Calculated properties

## WTeSe in P3̄m1, T/K = 300
r2SCAN+rVV10 results
median speed (heat carriers along the best direction): 1.9 km/s
median lifetime (heat carriers along the best direction): 47 ps

## CmCl₃ in P6₃/m, T/K = 300
r²SCAN results
median free path (heat carriers): 20 nm
median speed (heat carriers): 1.8 km/s
median lifetime (heat carriers): 8.8 ps

## orthorhombic Ba₂SiO₄ in Pnma, holes
HSE06 + SOC results
Seebeck coefficient at 300 K (doping 1e+18 per cm³): 757 μV/K
Seebeck coefficient at 300 K (doping 1e+19 per cm³): 559 μV/K
Seebeck coefficient at 300 K (doping 1e+20 per cm³): 360 μV/K
Seebeck coefficient at 300 K (doping 1e+21 per cm³): 161 μV/K

## Ba2SeO5 in I4mm, electrons
r2SCAN + SOC results
Seebeck coefficient at 300 K (doping 1e+18 per cm³): -441 μV/K
Seebeck coefficient at 300 K (doping 1e+19 per cm³): -248 μV/K
Seebeck coefficient at 300 K (doping 1e+20 per cm³): -90 μV/K
Seebeck coefficient at 300 K (doping 1e+21 per cm³): -23 μV/K